Calculated properties

According to DFT (PBE), the (0 1 0) W₃GeSi₅ surface (space group Fmm2, orthorhombic) (d_slab = 13.8 Å) has an electronic density of states near the Fermi level (within about 0.2 eV) of 0.490 states/eV per atom. According to rev-vdW-DF2, the (0 0 1) TiCoSi surface (space group Pnma, orthorhombic) (d_slab = 6.9 Å) has an electronic density of states near the Fermi level (within about 0.2 eV) of 1.155 states/eV per atom. At the LDA (VWN) level, a thin film exposing the (101) face of TiH₂ (approx. thickness 8 Å, F instead of the outermost H) shows an electronic density of states near the Fermi level (within about 0.2 eV) of 0.528 states/eV per atom. At the vdW-DF2 level, the (001) surface of Cr (space group Im-3m) (4.2 Å film) (remark: doubtful) shows an electronic density of states near the Fermi level (within about 0.2 eV) of 1.277 states/eV per atom, a spin polarization P close to the Fermi level of 28.61 % and a maximum atom-resolved spin moment of 2.711 Bohr magnetons. At the PW91 level, the (11-20) surface of WMoN2 (space group P63/mmc) (5.7 Å film) shows an electronic density of states near the Fermi level (within about 0.2 eV) of 0.582 states/eV per atom. At the DFT (PBE) level, a thin film exposing the (001) face of NiFe (t_film ≈ 9 Å, surface ∥ parent {110}_cubic, outermost Fe → Mn) shows an electronic density of states near the Fermi level (within about 0.2 eV) of 1.024 states/eV per atom, a spin polarization P close to the Fermi level of -67.51 % and a maximum atom-resolved spin moment of 3.773 Bohr magnetons. According to r2SCAN meta-GGA, the (1 0 0) Ni₂CuSn surface (space group Ama2, orthorhombic) (d_slab = 4.2 Å) (remark: doubtful) has an electronic density of states near the Fermi level (within about 0.2 eV) of 0.603 states/eV per atom. According to DFT (PBEsol), the (1 0 0) PtPdSi surface (space group C2/m, monoclinic) (d_slab = 9.8 Å) has an electronic density of states near the Fermi level (within about 0.2 eV) of 0.327 states/eV per atom. According to DFT (PBEsol), the (010) surface of CaLa5 (space group C2/m) (3.8 Å film) has an electronic density of states near the Fermi level (within about 0.2 eV) of 2.068 states/eV per atom. At the rev-vdW-DF2 level, the (11-20) surface of RuIr (space group R-3m) (5.4 Å film) shows an electronic density of states near the Fermi level (within about 0.2 eV) of 1.198 states/eV per atom. At the PBE+D3(BJ) level, the (112̄0) CaGeSi surface (space group R3m, rhombohedral) (d_slab = 5.9 Å) shows an electronic density of states near the Fermi level (within about 0.2 eV) of 0.755 states/eV per atom. According to DFT (PBEsol), the (0 0 1) Ni₃Sn₄ surface (space group C2/m, monoclinic) (d_slab = 5.0 Å) has an electronic density of states near the Fermi level (within about 0.2 eV) of 0.716 states/eV per atom. At the DFT (PBEsol) level, Ge (space group Ia-3) shows an electronic density of states near the Fermi level (within about 0.2 eV) of 0.205 states/eV per atom. At the DFT (PBEsol) level, the (111) surface of Pd (space group Fm-3m) (9.0 Å film) shows an electronic density of states near the Fermi level (within about 0.2 eV) of 2.215 states/eV per atom. At the DFT-LDA level, Sn₄Ge₃ (space group C2/m, monoclinic) (remark: doubtful) shows an electronic density of states near the Fermi level (within about 0.2 eV) of 0.466 states/eV per atom. According to DFT (PBEsol), B20 NiSi (space group P213) has an electronic density of states near the Fermi level (within about 0.2 eV) of 0.329 states/eV per atom. According to DFT (PBEsol), a thin film exposing the (001) face of Fe₂CoO₃ (thickness t ≈ 13 Å) has an electronic density of states near the Fermi level (within about 0.2 eV) of 0.642 states/eV per atom, a spin polarization P close to the Fermi level of -90.82 % and a maximum atom-resolved spin moment of 3.637 Bohr magnetons. At the AM05 level, the (001) surface of ZrSi2 (space group Cmcm) (3.7 Å film) shows an electronic density of states near the Fermi level (within about 0.2 eV) of 0.542 states/eV per atom. At the DFT (PBE) level, the (1 1 0) Co₂AgCu surface (space group P4mm, tetragonal) (d_slab = 3.8 Å) shows an electronic density of states near the Fermi level (within about 0.2 eV) of 0.931 states/eV per atom, a spin polarization P close to the Fermi level of -66.62 % and a maximum atom-resolved spin moment of 1.902 Bohr magnetons. At the DFT (PBE) level, a thin film exposing the (111) face of Ru (approx. thickness 11 Å, Co instead of the outermost Ru) shows an electronic density of states near the Fermi level (within about 0.2 eV) of 1.205 states/eV per atom, a spin polarization P close to the Fermi level of -18.70 % and a maximum atom-resolved spin moment of 1.704 Bohr magnetons. According to DFT (PBEsol), the (0001) δ-Al₃Ni₂ surface (d_slab = 9.7 Å) has an electronic density of states near the Fermi level (within about 0.2 eV) of 0.256 states/eV per atom. At the r2SCAN meta-GGA level, the (1 1 0) body-centered cubic Mo surface (d_slab = 11.2 Å) shows an electronic density of states near the Fermi level (within about 0.2 eV) of 0.736 states/eV per atom. According to r2SCAN meta-GGA, the (100) surface of CaCo2P2 (space group I4/mmm) (7.6 Å film) has an electronic density of states near the Fermi level (within about 0.2 eV) of 0.484 states/eV per atom and a maximum atom-resolved spin moment of 0.001 Bohr magnetons. According to DFT (PBEsol), the (101̄0) AuCuSn₂ surface (space group P3̄m1, trigonal) (d_slab = 3.7 Å) has an electronic density of states near the Fermi level (within about 0.2 eV) of 0.562 states/eV per atom. At the PBE+D4 level, the (001) surface of AuGa (space group Pnma) (12.9 Å film) (remark: doubtful) shows an electronic density of states near the Fermi level (within about 0.2 eV) of 0.321 states/eV per atom. According to DFT (PBEsol), the (0 1 0) CoPdAs surface (space group Pnma, orthorhombic) (d_slab = 3.7 Å) has an electronic density of states near the Fermi level (within about 0.2 eV) of 0.963 states/eV per atom. According to DFT-LDA, a 2D form of FeCoTe₂ (space group P4̄m2, tetragonal) (2-layer slab) (remark: doubtful) has an electronic density of states near the Fermi level (within about 0.2 eV) of 0.706 states/eV per atom. According to PW91, SnGe (space group R3̄m, rhombohedral) (remark: doubtful) has an electronic density of states near the Fermi level (within about 0.2 eV) of 0.045 states/eV per atom. At the DFT (PBE) level, Si₂CGe (space group Cm, monoclinic) shows an electronic density of states near the Fermi level (within about 0.2 eV) of 0.121 states/eV per atom. At the DFT (PBE) level, the (112̄0) Cs₂GeCS surface (space group P6̄m2, hexagonal) (d_slab = 7.1 Å) shows an electronic density of states near the Fermi level (within about 0.2 eV) of 0.890 states/eV per atom. At the DFT (PBEsol) level, CoPtNi (space group P3m1, trigonal) shows an electronic density of states near the Fermi level (within about 0.2 eV) of 1.158 states/eV per atom, an avg. Fermi velocity vF of 3.314 10⁵ m/s, a spin polarization P close to the Fermi level of -70.02 % and a maximum atom-resolved spin moment of 1.800 Bohr magnetons. At the DFT (PBE) level, PtPdAuIn (space group Pmm2, orthorhombic) shows an electronic density of states near the Fermi level (within about 0.2 eV) of 0.288 states/eV per atom, an avg. Fermi velocity vF of 8.303 10⁵ m/s, a shear modulus (VRH average) of 39.61 GPa, an E_VRH of 109.3 GPa, a Voigt-Reuss-Hill Poisson ratio ν_VRH of 0.380 and a polycrystalline longitudinal elastic wave velocity vl of 3.718 km s⁻¹.